Lu₂Ni₄InBi in P4/mmm, #123 by r²SCAN -> magnetization M 0.00 μ_B/atom
caesium hexachlorotantalate (CsTaCl₆) in P6₃mc, #186 by r²SCAN -> formation enthalpy -1.85 eV per atom [experimental value: CsTaCl6 (phase not stated): formation enthalpy = -1410 kJ/mol (single crystal, 298 K)]
Nb₂CAs MAX phase by r²SCAN -> mass per unit volume 7.88 g/cm³, cohesive energy of the solid 6.59 eV per atom, total density of states (TDOS) at E_F 0.33 per eV per atom [experimental value: density = 8.025 g/cm³ (theoretical density from lattice parameters)]
vacancy-ordered double perovskite rubidium hexachlorostannate(IV), gap: HSE06, wavelength: 589, thickness: 500 by r²SCAN with independent particles and HSE06's gap -> polarization-dependent absorption edge shift 0.00 eV, α(589 nm) 0.00 per μm, IPA optical dielectric constant 2.92, Abbe number V_d 36.1
rhombohedral ferric fluoride in R3̄c, #167 by r²SCAN+U -> Li intercalation capacity 115 mAh/g, V_avg for Li intercalation 3.30 V
NaMnB2O5 in P-1 by r²SCAN+U -> magnetization M 0.00 μ_B/atom
Sr₂VO(PO₄)₂ in Cc, #9 by r²SCAN+U -> formation enthalpy -3.00 eV per atom
MnTcBr₂Cl₄ in C2, #5 by r²SCAN+U -> formation enthalpy -1.12 eV per atom